Computed values

Compound & Symmetry & System & Method & Remark & Result & experimental value \\
\hline
rhombohedral Ni1 Ru1 Si3 Ta1 & #160 & - & r²SCAN & - & mean atomic volume 15.1 Å3/atom & - \\
beta-SnSe & #63 & at 1 GPa & HISS & - & calculated electronic band gap 0.51 eV & SnSe (B29, Pnma) at ambient pressure: band gap 0.88 eV \\
tetragonal Bi1 K2 Mg2 Sb1 & #119 & - & r²SCAN & - & m_e* 0.13 m_0 & - \\
triclinic Nb3 P8 Ta1 & #1 & +3.6% biaxial strain in the (001) plane, other dimensions held & GAM & doubtful: it relaxed to a cell whose proportions differ from the given one's by over 8% & strain energy 33.02 meV/atom; avg. in-plane stress (+ = tension) 9.479 GPa & - \\
hexagonal Ag1 Pb1 Sm1 & #186 & - & TM & doubtful & electronic DOS in a window of about ±0.2 eV centered on the Fermi energy 2.790 states/eV per atom & - \\
monoclinic C₉H₉ClO₃ & #4 & at 0.5 GPa & LDA & doubtful & m_e* 5.02 m_0 & - \\
monoclinic Np1 Si1 & #11 & +4.5% biaxial strain in the (100) plane & LDA & - & electronic DOS in a window of about ±0.4 eV centered on the Fermi energy 2.424 states/eV per atom; largest atomic spin magnetic moment 3.165 μ_B & - \\
tetragonal Co1 Ni5 Pd1 Pt1 & #123 & -1% uniaxial strain along [110] & SevenNet-l3i5 (machine-learned potential) & - & mean atomic volume 12.1 Å3/atom & - \\